Calculated properties

Formula & Space group & Method & Remark & Enthalpy of mixing ΔH$_{mix}$ from the P4/mmm end members CrRh and CrIr [meV/atom] \\
\hline
Cr$_{2}$IrRh & P4/mmm, #123 & RPA@r2SCAN & doubtful: the cell and its end members may not have kept one structure & 11.59 \\